First-principles data

Q: What does DFT (LDA) give for the (11-20) facet of Si2CGe [P3m1] (3.4 Å thin film) (remark: doubtful: it includes the strain energy of another functional's geometry)?
A: The surface formation energy is 0.58 J/m^2.

Task: estimate the PBE+D3(BJ) result for the (11-20) facet of ordered Mg0.5Hg0.5S0.75Se0.25 [R3m] (10.5 Å thin film) (remark: doubtful: it includes the strain energy of another functional's geometry).
Answer: surface formation energy 0.54 J/m^2

Q: What does DFT-PBE give for the (100) facet of SnZnO3 [C2/m] (6.3 Å thin film)?
A: The surface formation energy is 0.55 J/m^2.

Q: What does PET-OMat-S (machine-learned potential) give for the (010) facet of Ge2N2O [Cmc21] (11.6 Å thin film)?
A: The surface formation energy is 1.46 J/m^2.

Task: estimate the MACE-MPA-0 (machine-learned potential) result for the (100) facet of umangite (Cu3Se2) (9.4 Å thin film).
Answer: surface formation energy 0.85 J/m^2

Task: estimate the DFT (r2SCAN) result for the (10-10) facet of NbTiC2 [R-3m] (5.4 Å thin film) (remark: doubtful: it includes the strain energy of another functional's geometry).
Answer: surface formation energy 3.88 J/m^2

Task: estimate the PET-MAD-S 1.6 (machine-learned potential) result for the (001) facet of rutile IrO2 (7.9 Å thin film).
Answer: surface formation energy 2.94 J/m^2

Q: What does WC give for the (110) facet of NiCoFe2 [P4/mmm] (6.8 Å thin film) (remark: doubtful: it includes the strain energy of another functional's geometry)?
A: The surface formation energy is 2.74 J/m^2.